CsHf₅N₆ (R-3m, #166)
functional: r2SCAN
net magnetization: 0.0 μ_B/atom

RbNaGe₂O₅ (Pna2₁, #33)
functional: HSE06
net magnetization: 0.0 μ_B/atom

Ba2VReO8 (I-4)
functional: r2SCAN
net magnetization: 0.0 μ_B/atom

Ba2CuGa (P63/mmc)
functional: rev-vdW-DF2
net magnetization: 0.0 μ_B/atom

Hg₃Pt₂Ir₃Te₆ (Cmcm, #63)
functional: r2SCAN
net magnetization: 0.0 μ_B/atom

GdCu₁₆Cd₇InSn₇Te₂₄S₈ (Cm, #8)
functional: r²SCAN+rVV10
remark: the magnetic order is undecided
net magnetization: 0.1 μ_B/atom

V₄Os (P4₂/m, #84)
functional: r2SCAN
net magnetization: 0.0 μ_B/atom

NiPSe (Pbcn, #60)
functional: r²SCAN+rVV10
net magnetization: 0.0 μ_B/atom

Ra₂SnO₄ (I4/mmm, #139)
functional: r2SCAN
net magnetization: 0.0 μ_B/atom

CsRh₄Pd₄Zn₂As₄ (P4/mmm, #123)
functional: optB86b-vdW
net magnetization: 0.0 μ_B/atom

Sr₃Mg₄ON₄ (C2/m, #12)
functional: r2SCAN
net magnetization: 0.0 μ_B/atom

Cu₃Be₂B₃Te₈ (P222₁, #17)
functional: r²SCAN+rVV10
net magnetization: 0.0 μ_B/atom

TiTaFe₄Al₂H (Pmmm, #47)
functional: r2SCAN
net magnetization: 0.0 μ_B/atom

Ruddlesden-Popper Sr₃Fe₂O₆ (I4/mmm, #139)
functional: r2SCAN
net magnetization: 0.0 μ_B/atom

NaMgBi (P-62m, #189)
functional: r2SCAN
net magnetization: 0.0 μ_B/atom

Li₃SrCaPN₄ (P2₁, #4)
functional: r2SCAN
net magnetization: 0.0 μ_B/atom

barium hexafluorophosphate (P-42₁m, #113)
functional: HSE06+D3
net magnetization: 0.0 μ_B/atom

Mg₂Cd₂Te₃Se (C2, #5)
functional: r²SCAN+rVV10
net magnetization: 0.0 μ_B/atom

CsScSe₂ (R3m, #160)
functional: r2SCAN
net magnetization: 0.0 μ_B/atom

Ba11Ti8O26(O2) (Pmmm)
functional: r²SCAN+U+rVV10
net magnetization: 0.0 μ_B/atom

CuHg₂Be₂GaTe₆ (P2₁, #4)
functional: r²SCAN+rVV10
net magnetization: 0.0 μ_B/atom

Ba₅Sr₂O₅(O₂)₂ (I4/mmm, #139)
functional: HSEsol
net magnetization: 0.0 μ_B/atom

InAl(BO₃)₂ (R-3, #148)
functional: HSE06
net magnetization: 0.0 μ_B/atom

MgGe₂O₅ (Cmcm, #63)
functional: HSE06
net magnetization: 0.0 μ_B/atom

Rb2SnS3 (Cmc21)
functional: r²SCAN+rVV10
net magnetization: 0.0 μ_B/atom

AgMg₂InS₄ (I-42m, #121)
functional: r²SCAN+rVV10
net magnetization: 0.0 μ_B/atom

copper(I) vanadate (I-42m, #121)
functional: r²SCAN+rVV10
net magnetization: 0.0 μ_B/atom

Ca4Sc7HfZr4AsS23 (P1)
functional: r²SCAN+rVV10
net magnetization: 0.0 μ_B/atom

Ba₄AgTa₃O₁₂ (R-3m, #166)
functional: r2SCAN
net magnetization: 0.0 μ_B/atom

Lu₇YInAl₇O₂₄ (P-1, #2)
functional: PBE0
net magnetization: 0.0 μ_B/atom

Ga₂SbAs (Pna2₁, #33)
functional: r²SCAN+rVV10
net magnetization: 0.0 μ_B/atom

Ru₃Ge₄As₃ (R-3m, #166)
functional: r2SCAN
net magnetization: 0.0 μ_B/atom